DFT (r2SCAN) predicts that the H–Ag complex (Hᵢ–Ag_Zn) in zinc-blende ZnS (F4̄3m) (defect charge of 0) (remark: such values missed their lab check, which had only other elements) has a S 2p binding energy shift relative to defect-free bulk in the initial-state approximation (single atom 2.4 Å from the defect centre) of 0.86 eV, a S 2p core-electron binding energy shift ΔCEBE referenced to defect-free bulk (initial-state model, mean of 3 atoms at a distance of 2.7 Å from the defect centre) of -0.30 eV, a Zn 2p core-electron binding energy shift ΔCEBE referenced to defect-free bulk (initial-state model, mean of 3 atoms at a distance of 3.7 Å from the defect centre) of 0.21 eV, a Zn 2p binding energy shift relative to defect-free bulk in the initial-state approximation (single atom 3.9 Å from the defect centre) of -0.08 eV, a Zn 2p core-electron binding energy shift ΔCEBE referenced to defect-free bulk (initial-state model, mean of 3 atoms at a distance of 4.1 Å from the defect centre) of -0.09 eV and a S 2p core-electron binding energy shift ΔCEBE referenced to defect-free bulk (initial-state model, mean of 3 atoms at a distance of 4.7 Å from the defect centre) of -0.03 eV.